Calculated properties

[HSE] 3C-SiC, Ca dopant on a Si site (Ca_Si): shortest Ca–C separation, defect charge +1 = 2.25 Å, magnitude of the Ca displacement from its lattice site for defect charge +1 = 0.01 Å, shortest Ca–C separation, defect charge 0 = 2.24 Å, magnitude of the Ca displacement from its lattice site for defect charge 0 = 0.18 Å, shortest Ca–C separation, defect charge -1 = 2.22 Å, magnitude of the Ca displacement from its lattice site for defect charge -1 = 0.16 Å